DFT (r2SCAN) gives Cl at a vacancy trap on the N sublattice of ditantalum nitride (Ta₂N) (P-31m) (most stable of the nonequivalent N vacancy sites, Cl neighboring 6 Ta) a shortest Cl-Ta interatomic distance of 2.35 Å and an off-center displacement of Cl from the vacancy at the nearest ideal N site of 0.00 Å.